First-principles data

Sc$_4$ZrIn$_5$ [P4/mmm] by DFT-r2SCAN => number of electrons in occupied 5p states per In atom 2.4, occupied In 5p band center relative to the Fermi level -2.59 eV
Cs$_2$PdHg$_2$H$_4$ [I4/mmm] by DFT-r2SCAN => principal EFG component V$_{zz}$ at the Cs site 2.55 ×10²¹ V/m², η of the EFG at Cs 0.00, magnitude of the Cs quadrupole coupling constant 0.211 MHz, highest nuclear quadrupole resonance frequency of cesium 0.045 MHz, principal EFG component V$_{zz}$ at the H site 0.95 ×10²¹ V/m², η of the EFG at H 0.02
Fe$_3$GaB [C2/m] by DFT-r2SCAN => calculated band gap 0.0 eV
EuAl3AmO7 [Cmm2] by DFT-r2SCAN => ΔE$_f$ -3.3 eV atom⁻¹
Ac$_5$As$_2$O$_{10}$Cl [C2/m] by DFT-r2SCAN => effective electron mass at 21° to the [101] direction 0.77 m_e, electron effective mass along the b axis 0.82 m_e, conduction-band effective mass along the [10$\bar{1}$] axis 0.84 m_e
Sc$_4$SnBiN [Cmcm] by DFT-r2SCAN => shear modulus 45.7 GPa, Young's modulus 116 GPa, transverse contraction ratio 0.27, volumetric mass density 5.97 g/cc, bulk modulus 86.1 GPa, universal elastic anisotropy index 1.1
Pd$_8$In$_2$Ge [Immm] by DFT-r2SCAN => V/N 16 Å^3/atom
V$_3$C$_2$P [P6$_3$/mmc] by DFT-r2SCAN => perceptual lightness L* 77, CIE a* 7, CIELAB b* 5, chroma in the CIE L*a*b* colour space 8
CeAuAsO [P4/nmm] by DFT-HSE06 => calculated band gap 0.0 eV
Tl$_3$InSe$_2$ [C2/m] by r2SCAN+rVV10 => unscreened plasma frequency 1.82 eV, r.m.s. Fermi speed 5.33 ×10⁵ m/s, λ × ρ$_0$ 83.6 ×10⁻¹⁶ Ω m², minimum plasma energy ħω_p 1.65 eV, Drude plasma energy (maximum over directions) 1.97 eV, ρ × λ (best axis) 72.9 ×10⁻¹⁶ Ω m²
BaCo2(PO4)2 [P21/c] by r2SCAN+U => number of electrons in occupied 5p states per Ba atom 6.0, band center ε_5p − E$_{VBM}$ of occupied Ba states -10.93 eV, number of electrons in occupied 3d states per Co atom 7.2, band center ε_3d − E$_{VBM}$ of occupied Co states -2.39 eV, number of electrons in occupied 3p states per P atom 1.0, band center ε_3p − E$_{VBM}$ of occupied P states -5.63 eV
K$_2$MgZrMo$_4$O$_{16}$ [C2/m] by DFT-r2SCAN => principal EFG component V$_{zz}$ at the K site -2.54 ×10²¹ V/m², η of the EFG at K 0.06, magnitude of the K quadrupole coupling constant 3.70 MHz, highest nuclear quadrupole resonance frequency of potassium 1.85 MHz, principal EFG component V$_{zz}$ at the Mg site 0.64 ×10²¹ V/m², η of the EFG at Mg 0.04
K3NaCr2Cl9 [P-3m1] by r2SCAN+U+rVV10 => principal EFG component V$_{zz}$ at the Na site -0.31 ×10²¹ V/m², η of the EFG at Na 0.29, magnitude of the Na quadrupole coupling constant 0.784 MHz, highest nuclear quadrupole resonance frequency of sodium 0.398 MHz, principal EFG component V$_{zz}$ at the Cr site -5.53 ×10²¹ V/m², η of the EFG at Cr 0.02
Ba$_6$BiSb$_2$P [P2$_1$/c] by r2SCAN+rVV10 => C11 37.3 GPa, C12 23.6 GPa, C13 17.2 GPa, C22 55.4 GPa, C23 17.8 GPa, C33 28.8 GPa
Li$_3$Cd$_2$PtO$_6$ [C2/m] by DFT-r2SCAN => average Li Bader charge 0.91 e, average Cd Bader charge 1.25 e, average Pt Bader charge 1.70 e, average O Bader charge -1.16 e
Sr2PdAl2 [C2/c] by DFT-r2SCAN => C11 65.1 GPa, C12 26.7 GPa, C13 16.0 GPa, C22 84.0 GPa, C23 23.9 GPa, C33 103 GPa
Cs$_2$TiTeS$_2$ [Cmcm] by r2SCAN+rVV10 => distance to the convex hull 0.0 meV per atom, cohesive energy (E$_{coh}$) 4.06 eV atom⁻¹, volumetric mass density 4.20 g/cc, formation enthalpy with spin-orbit coupling -1.537 eV atom⁻¹
Fr$_2$AuOH [P2$_1$/m] by r2SCAN+rVV10 => ΔE(VB1–VB2) 0.00 eV
MgPt7Sb2 [I4/mmm] by DFT-r2SCAN => bulk elastic modulus 182 GPa
Hf$_2$Zn [I4/mmm] by DFT-r2SCAN => optical dielectric constant (real part, 633 nm) 9.3, ε″(633 nm) 21
Cu(NO$_3$)$_2$·6H$_2$O [P$\bar{1}$] by r2SCAN+rVV10 => electron effective mass m$_e$* (4° off the b-axis) 43 m_e
C8H8DyNO9 [P-1] by r2SCAN+rVV10 => number of electrons in occupied 2p states per N atom 3.7, band center ε_2p − E$_{VBM}$ of occupied N states -6.46 eV, number of electrons in occupied 1s states per H atom 0.5, band center ε_1s − E$_{VBM}$ of occupied H states -6.55 eV, number of electrons in occupied 5d states per Dy atom 1.2, band center ε_5d − E$_{VBM}$ of occupied Dy states -4.52 eV
CsWCl$_6$ [C2/c] by DFT-HSE06 => max abs(m) in W atomic spheres 0.60 Bohr magnetons
NiPd2Zn3 [P-3m1] by DFT-r2SCAN => nearest-neighbour Pd–Zn distance 2.52 angstrom, nearest-neighbour Ni–Zn distance 2.54 angstrom
Ba$_2$ScNpO$_6$ [C2/m] by DFT-r2SCAN => calculated minimum direct energy gap 0.83 eV, calculated SOC-corrected band gap 0.73 eV
RbAuTe [Pmma] by r2SCAN+rVV10 => hole effective mass along [100] 0.53 m_e, m$_h$* along b 0.59 m_e, hole eff. mass (c direction) 0.76 m_e
AuAsO4 [I-4] by DFT-r2SCAN => conduction-band effective mass parallel to the ab plane 3.0 m_e, conduction-band effective mass along c 6.0 m_e
RbYbI$_3$ [Pnma] by r2SCAN+rVV10 => average Rb Bader charge 0.83 e, average Yb Bader charge 1.48 e, average I Bader charge -0.77 e
BaLa$_4$Ag$_5$ [P4/mmm] by DFT-r2SCAN => N_5d(E$_F$) of Ba in states/(eV·Ba atom) 0.94, N_5d(E$_F$) of La in states/(eV·La atom) 1.08, N_4f(E$_F$) of La in states/(eV·La atom) 0.13, N_4d(E$_F$) of Ag in states/(eV·Ag atom) 0.062
SrLa$_3$Cr$_4$O$_{12}$ [Cm] by r2SCAN+U => number of electrons in occupied 2p states per O atom 4.9, occupied O 2p band center relative to the Fermi level -3.31 eV
GaTiV2O6 [R3] by r2SCAN+U => density of states effective mass for electrons 5.8 m_e, effective density of states for electrons at T = 300 K 3.5e+20 cm^-3, gap to the next-higher conduction band in the same spin channel 0.50 eV, m$_h$ 11 m_e, hole DOS mass m$_{dh}$ 11 m_e, effective density of states in the valence band at 300 K 8.7e+20 cm^-3
ScTiO$_3$ [R$\bar{3}$] by r2SCAN+U => density of states effective mass for electrons 8.5 m_e, effective density of states for electrons at T = 300 K 6.2e+20 cm^-3, gap to the next-higher conduction band in the same spin channel 0.02 eV, m$_h$ 14 m_e, hole DOS mass m$_{dh}$ 19 m_e, effective density of states in the valence band at 300 K 2e+21 cm^-3